Simulation summary

r²SCAN gives Ta4Nb5Mo in P4/mmm a density of electronic states at εF of 1.22 per eV per atom.
r²SCAN gives EuAgSeF in P4/nmm a density of electronic states at εF of 0.24 per eV per atom.
r²SCAN predicts that orthorhombic Mg2Rh2B in Cmmm has a density of electronic states at εF of 0.19 per eV per atom.
r²SCAN predicts that tetragonal Ti5AlSb2 in I4/mcm has a density of electronic states at εF of 0.69 per eV per atom.
r²SCAN gives hexagonal Sr3AuGa3Ge2 in P-62m a density of electronic states at εF of 0.21 per eV per atom.
r2SCAN+U predicts that NiCrTeO6 in P-31c has a density of electronic states at εF of 0.040 per eV per atom.
r²SCAN gives La2MgCu3Zn4 in P-4m2 a density of electronic states at εF of 0.67 per eV per atom.
r²SCAN gives monoclinic Mn2Al9 in P21/c a density of electronic states at εF of 0.44 per eV per atom.
r2SCAN+U gives cubic Ba2FeRhO6 in Fm-3m a density of electronic states at εF of 0.29 per eV per atom.
r²SCAN gives HfTiCSe in R3m a density of electronic states at εF of 0.14 per eV per atom.
r²SCAN gives MgZr4Co2In4 in P2/m a density of electronic states at εF of 0.52 per eV per atom.
r²SCAN gives monoclinic Cr2CoNi3 in P2/c a density of electronic states at εF of 0.98 per eV per atom.
r²SCAN predicts that tetragonal CaLa2GeN in P4/mmm has a density of electronic states at εF of 0.44 per eV per atom.
r²SCAN gives hexagonal Hf7Ni3 in P63mc a density of electronic states at εF of 0.97 per eV per atom.
r²SCAN gives orthorhombic NiSbF in Pmn21 a density of electronic states at εF of 0.22 per eV per atom.
r²SCAN gives tetragonal La2RhZn4Ga3 in P-4m2 a density of electronic states at εF of 0.39 per eV per atom.
r²SCAN gives V2MnIr3 in Cmmm a density of electronic states at εF of 0.58 per eV per atom.
r²SCAN predicts that monoclinic Ca4MgGa in C2/c has a density of electronic states at εF of 1.00 per eV per atom.
r²SCAN predicts that tetragonal La2Ag3AuAl4 in P-4m2 has a density of electronic states at εF of 0.60 per eV per atom.
r²SCAN gives U3Np2PuN6 in C2/m a density of electronic states at εF of 0.56 per eV per atom.
r²SCAN gives tetragonal MoPt2Zn in P4/mmm a density of electronic states at εF of 0.48 per eV per atom.
r²SCAN predicts that monoclinic Ag2AuGe in C2/c has a density of electronic states at εF of 0.30 per eV per atom.
r²SCAN predicts that tetragonal MnPd12Pt3 in P4/mmm has a density of electronic states at εF of 1.33 per eV per atom.
r2SCAN+rVV10 predicts that monoclinic La4BiPSe2 in P2/m has a density of electronic states at εF of 0.43 per eV per atom.
r²SCAN gives Nb2FeSi2 in Immm a density of electronic states at εF of 0.49 per eV per atom.
r²SCAN predicts that Ti3Pd2In3 in Immm has a density of electronic states at εF of 0.46 per eV per atom.
r²SCAN predicts that orthorhombic Zr3AgC in Cmcm has a density of electronic states at εF of 0.60 per eV per atom.
r²SCAN predicts that cubic Y6Pt13Al4 in Im-3m has a density of electronic states at εF of 0.27 per eV per atom.
r²SCAN predicts that orthorhombic TiTaW4 in Cmmm has a density of electronic states at εF of 0.67 per eV per atom.
r²SCAN gives tetragonal Rh5Pd in P4/mmm a density of electronic states at εF of 1.49 per eV per atom.
r²SCAN predicts that orthorhombic Mn3Ni2RhAs3 in Amm2 has a density of electronic states at εF of 0.38 per eV per atom.
r²SCAN gives C15 YFe2 in Fd-3m a density of electronic states at εF of 1.14 per eV per atom.